| Compound | Space group | System | lab value | Method | Result |
|---|---|---|---|---|---|
| RuYCa$_{2}$O$_{6}$ | Pc | - | - | HSE06 | theoretical minimum vertical gap between the valence and conduction bands 2.93 eV |
| Sc3SeS2 | P63mc | spin-orbit: if heavy | - | phonons alone in r²SCAN, at 300 K | phonon contribution to the electrical resistivity at 300 K 51.62 uOhm cm; electron mean free path λ at 300 K (r2SCAN, with any SOC correction) 3.3 nm |
| SrCa$_{4}$P$_{3}$O$_{12}$F(10$\bar{1}$1) surface | P6$_{3}$ | - | - | r²SCAN | γ$_{surf}$ 0.92 J m⁻² |
| AlPdPr | P$\bar{6}$2m | - | - | isotropic Eliashberg theory in r²SCAN | superconducting transition temperature from isotropic Eliashberg theory 0.9 K |
| Zn$_{5}$Dy | P6/mmm | - | - | r²SCAN | crystal density 8.22 g/cm3; energy relative to competing phases -5 meV/atom; Fermi-level density of states 0.29 per eV per atom |
| Gd$_{2}$CaTe$_{4}$ | P2/m | - | - | r²SCAN | enthalpy of formation -1.72 eV atom⁻¹ |
| LaGaO3 | Pm-3m | - | LaGaO3 (orthorhombic perovskite, Pnma): band gap = 4.4 eV | HSE06 | theoretical electronic band gap 4.74 eV |
| Li2Sr2Nb3O10 | I4/mmm | - | - | r²SCAN+rVV10 | bulk modulus 129 GPa |
| GaY$_{2}$S | Cmcm | temperature: 300, mass of: Ga, mass: 27.0 | - | Boltzmann equation in r²SCAN, with Ga's mass set to 27 | average phonon linewidth-to-frequency ratio at 300 K from the r2SCAN Boltzmann transport equation with the mass of one element modified 1.38 %; coherence fraction κ$_{C}$/(κ$_{P}$ + κ$_{C}$) at 300 K from r2SCAN BTE calculations with one element's mass modified 1.06 %; relative weight of four-phonon processes in the scattering of heat-conducting phonons at 300 K after changing the mass of one atomic species (r2SCAN Boltzmann transport) 7.4 %; phonon mean free path at 50% cumulative lattice thermal conductivity at 300 K (BTE, r2SCAN, one element's mass changed) 107.3 nm |
| AlZn$_{3}$Nb$_{2}$ | P6$_{3}$/mmc | spin-orbit: if heavy | - | phonons alone in r²SCAN, at 300 K | phonon contribution to the electrical resistivity at 300 K 23.61 uOhm cm; electronic mean free path ℓ at T = 300 K 8.2 nm |
| NiGdC$_{2}$ | Amm2 | - | - | r²SCAN | average volume per atom 12.4 Å^3/atom |
| Ti$_{4}$SiC$_{2}$ | P6$_{3}$/mmc | spin-orbit: if heavy | - | phonons alone in r²SCAN, at 300 K | phonon contribution to the electrical resistivity at 300 K 36.97 uOhm cm; electron mean free path λ at 300 K (r2SCAN, with any SOC correction) 5.1 nm |